Calculated properties

CsInO2 in P6_3/mmc by PBEsol => lattice constant a 3.416 Å, lattice constant c 13.22 Å, density 6.950 g/cm³, mean distance to the nearest neighbour 2.433 Å